C10H18O4 (space group P2_1/c, #14) | r²SCAN+rVV10 | electron density of states mass: 8.4 m_e | effective density of conduction states at 300 K: 6.1e+20 per cm³ | distance to the next conduction band: 0.00 eV | hole mass: 3.6 m_e | hole density of states mass: 12 m_e | effective density of valence states at 300 K: 1.1e+21 per cm³
LiYb2OsO6 (space group P2_1/c, #14) | r2SCAN | electron density of states mass: 17 m_e | effective density of conduction states at 300 K: 1.7e+21 per cm³ | distance to the next conduction band of its spin: 0.05 eV | hole mass: 5.0 m_e | hole density of states mass: 11 m_e | effective density of valence states at 300 K: 8.8e+20 per cm³
CaGd2O4 (space group Pnma, #62) | r2SCAN | electron density of states mass: 1.2 m_e | effective density of conduction states at 300 K: 3.3e+19 per cm³ | distance to the next conduction band of its spin: 0.26 eV | hole mass: 5.4 m_e | hole density of states mass: 7.2 m_e | effective density of valence states at 300 K: 4.8e+20 per cm³
HfSnO4 (space group I4_1/a, #88) | r2SCAN | electron density of states mass: 0.42 m_e | effective density of conduction states at 300 K: 6.8e+18 per cm³ | distance to the next conduction band: 1.52 eV | hole mass: 3.6 m_e | hole density of states mass: 7.5 m_e | effective density of valence states at 300 K: 5.2e+20 per cm³
RbAg2Hg2F7 (space group Immm, #71) | r2SCAN | electron density of states mass: 0.42 m_e | effective density of conduction states at 300 K: 6.7e+18 per cm³ | distance to the next conduction band: 1.76 eV | hole mass: 2.0 m_e | hole density of states mass: 6.0 m_e | effective density of valence states at 300 K: 3.7e+20 per cm³
Sr3CuPtO6 (space group C2/c, #15) | r2SCAN | electron density of states mass: 22 m_e | effective density of conduction states at 300 K: 2.7e+21 per cm³ | distance to the next conduction band of its spin: 0.00 eV | hole mass: 4.6 m_e | hole density of states mass: 8.5 m_e | effective density of valence states at 300 K: 6.2e+20 per cm³
BaMn2(PO4)2 (space group I4_1/acd, #142) | r²SCAN+U | electron density of states mass: 0.69 m_e | effective density of conduction states at 300 K: 1.5e+19 per cm³ | distance to the next conduction band of its spin: 0.30 eV | hole mass: 3.8 m_e | hole density of states mass: 3.7 m_e | effective density of valence states at 300 K: 1.8e+20 per cm³
LaP7 (space group P2_1/c, #14) | r2SCAN | electron density of states mass: 2.0 m_e | effective density of conduction states at 300 K: 7.2e+19 per cm³ | distance to the next conduction band: 0.00 eV | hole mass: 1.5 m_e | hole density of states mass: 3.4 m_e | effective density of valence states at 300 K: 1.5e+20 per cm³
LiSc2SbO6 (space group R3, #146) | r2SCAN | electron density of states mass: 0.79 m_e | effective density of conduction states at 300 K: 1.8e+19 per cm³ | distance to the next conduction band: 1.26 eV | hole mass: 9.3 m_e | hole density of states mass: 23 m_e | effective density of valence states at 300 K: 2.7e+21 per cm³
Co2O(CO3)2 (space group C2, #5) | r²SCAN+U | electron density of states mass: 19 m_e | effective density of conduction states at 300 K: 2.1e+21 per cm³ | distance to the next conduction band of its spin: 0.06 eV | hole mass: 8.4 m_e | hole density of states mass: 11 m_e | effective density of valence states at 300 K: 8.8e+20 per cm³
SrPuO3 (strontium plutonate) (space group Imma, #74) | r2SCAN | electron density of states mass: 10 m_e | effective density of conduction states at 300 K: 8.4e+20 per cm³ | distance to the next conduction band of its spin: 0.13 eV | hole mass: 4.8 m_e | hole density of states mass: 7.9 m_e | effective density of valence states at 300 K: 5.5e+20 per cm³
Ba3NpO6 (space group C2/m, #12) | r2SCAN | electron density of states mass: 16 m_e | effective density of conduction states at 300 K: 1.6e+21 per cm³ | distance to the next conduction band of its spin: 0.00 eV | hole density of states mass: 35 m_e | effective density of valence states at 300 K: 5.1e+21 per cm³ | distance to the next valence band of its spin: 0.61 eV
ordered ZnTe0.25Se0.75 (space group R3m, #160) | r²SCAN+rVV10 | electron density of states mass: 0.13 m_e | effective density of conduction states at 300 K: 1.1e+18 per cm³ | distance to the next conduction band: 0.86 eV | hole mass: 0.65 m_e | hole density of states mass: 1.7 m_e | effective density of valence states at 300 K: 5.7e+19 per cm³
ordered Sr2PI0.5Br0.5 (space group R-3m, #166) | r²SCAN+rVV10 | electron density of states mass: 1.1 m_e | effective density of conduction states at 300 K: 2.8e+19 per cm³ | distance to the next conduction band: 0.55 eV | hole mass: 3.2 m_e | hole density of states mass: 5.5 m_e | effective density of valence states at 300 K: 3.2e+20 per cm³
KPb2CeSe4 (space group P2/m, #10) | r²SCAN+rVV10 | electron density of states mass: 13 m_e | effective density of conduction states at 300 K: 1.2e+21 per cm³ | distance to the next conduction band of its spin: 0.00 eV | hole density of states mass: 27 m_e | effective density of valence states at 300 K: 3.6e+21 per cm³ | distance to the next valence band of its spin: 0.43 eV
FrRbVS3 (space group C2/m, #12) | r²SCAN+rVV10 | electron density of states mass: 4.1 m_e | effective density of conduction states at 300 K: 2.1e+20 per cm³ | distance to the next conduction band: 0.36 eV | hole mass: 5.0 m_e | hole density of states mass: 8.9 m_e | effective density of valence states at 300 K: 6.7e+20 per cm³
FrZnCmTe3 (space group Cmcm, #63) | r²SCAN+rVV10 | electron density of states mass: 0.77 m_e | effective density of conduction states at 300 K: 1.7e+19 per cm³ | distance to the next conduction band of its spin: 0.05 eV | hole mass: 0.59 m_e | hole density of states mass: 1.1 m_e | effective density of valence states at 300 K: 2.8e+19 per cm³
Sr2GaSbO6 (space group P2_1/c, #14) | r2SCAN | electron density of states mass: 0.32 m_e | effective density of conduction states at 300 K: 4.4e+18 per cm³ | distance to the next conduction band: 3.28 eV | hole mass: 1.6 m_e | hole density of states mass: 4.6 m_e | effective density of valence states at 300 K: 2.5e+20 per cm³
Bi2MoO6 (space group Cmce) | r2SCAN | electron density of states mass: 0.75 m_e | effective density of conduction states at 300 K: 1.6e+19 per cm³ | distance to the next conduction band: 1.85 eV | hole mass: 2.1 m_e | hole density of states mass: 7.7 m_e | effective density of valence states at 300 K: 5.4e+20 per cm³
RbBaHgBi (space group F-43m, #216) | r²SCAN+rVV10 | electron density of states mass: 1.1 m_e | effective density of conduction states at 300 K: 3e+19 per cm³ | distance to the next conduction band: 1.07 eV | hole mass: 0.40 m_e | hole density of states mass: 2.0 m_e | effective density of valence states at 300 K: 7.2e+19 per cm³
Ca3FeCl8 (space group C222, #21) | r²SCAN+U+rVV10 | electron density of states mass: 10 m_e | effective density of conduction states at 300 K: 8.2e+20 per cm³ | distance to the next conduction band of its spin: 0.00 eV | distance to the conduction bottom of the other spin: 1.28 eV | hole mass: 12 m_e | hole density of states mass: 7.7 m_e
LiSrN (space group Pnma) | r2SCAN | electron density of states mass: 0.27 m_e | effective density of conduction states at 300 K: 3.6e+18 per cm³ | distance to the next conduction band: 1.30 eV | hole mass: 2.8 m_e | hole density of states mass: 6.3 m_e | effective density of valence states at 300 K: 3.9e+20 per cm³
NaCaAlSi2O7 (space group P2_1, #4) | r2SCAN | electron density of states mass: 0.48 m_e | effective density of conduction states at 300 K: 8.2e+18 per cm³ | distance to the next conduction band: 1.74 eV | hole mass: 5.6 m_e | hole density of states mass: 5.6 m_e | effective density of valence states at 300 K: 3.3e+20 per cm³
Y2HfO5 (space group Pnma, #62) | r2SCAN | electron density of states mass: 0.81 m_e | effective density of conduction states at 300 K: 1.8e+19 per cm³ | distance to the next conduction band: 0.00 eV | hole mass: 2.8 m_e | hole density of states mass: 4.2 m_e | effective density of valence states at 300 K: 2.2e+20 per cm³